According to GGA-PBEsol, half-Heusler ScAuSn (uniaxial strain ε = -2% along [001]) has a strain energy of 2.934 meV atom⁻¹ and a tension-positive uniaxial stress of -2.077 GPa.
According to GGA-PBEsol, RbLiCd3O4 (Cm, #8) has a bulk elastic modulus of 74 GPa.
At the WC level, Sr2SbH (P4/nmm, #129) shows an atomic volume of 26.4 Å³ per atom.
At the r2SCAN meta-GGA level, Ba6SrCa2Zn3 (Cmm2, #35) shows a calculated energy gap of 0.00 eV.
At the vdW-DF3-opt2 level, V3Zn (Pm-3n, #223) shows a lowest zone-center optical phonon frequency (negative if imaginary) of 110.7 cm-1.
According to HSE06 hybrid DFT, Al2Ga3BP6 (Pmm2, #25) has a calculated minimum direct band gap of 1.566 eV.
At the OFR2 level, ScGaAlN3 (P3m1, #156) shows a formation enthalpy of -1.21 eV per atom.
According to GGA-PBEsol, IrAg2Co3 (P2/m, #10) has a density of states within about 0.2 eV of the Fermi energy of 1.224 states/eV per atom, a spin polarization around the Fermi energy of -61.54 %, a polycrystalline shear modulus in the Voigt-Reuss-Hill approximation of 63.02 GPa, a VRH Young's modulus of 170.1 GPa, a highest spin moment of any atom of 1.798 μ_B and a ν (Hill average) of 0.349.
According to vdW-DF2, NbW3 (Immm, #71) has an atomic volume of 17.5 Å³ per atom.
According to BLYP, Na2Mg2PSb (P4mm, #99) has a lowest zone-center optical phonon frequency (negative if imaginary) of 44.23 cm-1.
At the GGA-PBEsol level, BaSrAuSb (F-43m, #216) (remark: without LO-TO splitting) shows a maximum zone-center phonon frequency (no LO-TO splitting) of 109 cm-1.
According to HSE06 hybrid DFT, NiCu3 (C2/m, #12) (remark: doubtful) has an atomic volume of 11.8 Å³ per atom.